delta2-MoN, uniaxially strained by -1% along [1$\bar{1}$00] by LDA => average transverse strain 0.253 %
TaWSe$_4$ in P$\bar{3}$m1, #164, uniaxially strained by +0.8% along [1$\bar{1}$00] by PBE+D3(BJ) => average transverse strain -0.143 %
Cu$_2$SiO$_4$ in I4$_1$/amd, #141, uniaxially strained by -0.75% along [001] by PBEsol (remark: doubtful) => average transverse strain 0.110 %
anatase-type ZrO$_2$, uniaxially strained by +3% along [001] by PBEsol => average transverse strain -0.978 %
ZrPt$_2$Se$_6$ in P$\bar{3}$m1, #164, uniaxially strained by +1% along [1$\bar{1}$00] by PBE+D3(BJ) => average transverse strain -0.310 %
PbSnSTe in Pmmn, #59, uniaxially strained by +2.4% along [001] by PBE => average transverse strain -0.628 %
BaSrMg4Bi4 in P-3m1, +1.2% uniaxial strain along [1-100] by PBE => average transverse strain -0.294 %
MgScAlO$_4$ in R3m, #160, uniaxially strained by -0.8% along [11$\bar{2}$0] by PBEsol => average transverse strain 0.255 %
β-NaS in P63/mmc, -1% uniaxial strain along [0001] by PBE => average transverse strain 0.122 %
Fe$_3$TlTe$_3$ in P6$_3$/m, #176, uniaxially strained by +2% along [0001] by PBEsol => average transverse strain -0.578 %
Al$_2$B$_3$N$_5$ in R3m, #160, uniaxially strained by +3% along [0001] by PBEsol => average transverse strain -0.368 %
ordered In$_{0.5}$Ga$_{0.5}$AlO$_3$ in R3, #146, uniaxially strained by +2% along [0001] by r²SCAN => average transverse strain -0.402 %
Ni3Cu2Al5 in P4/mmm, -3% uniaxial strain along [110] by PBE => average transverse strain 0.987 %
TaNbO$_5$ in Pm, #6, uniaxially strained by +0.75% along [001] by PBE (remark: doubtful: the cell's symmetry or starting geometry may have kept it from a lower structure) => average transverse strain -0.300 %
Sr$_3$HfTi$_2$O$_9$ in P4/mmm, #123, uniaxially strained by +2.4% along [001] by r²SCAN => average transverse strain -0.486 %
CoNi$_4$Si$_{10}$ in R$\bar{3}$m, #166, uniaxially strained by +1% along [0001] by PBEsol => average transverse strain -0.241 %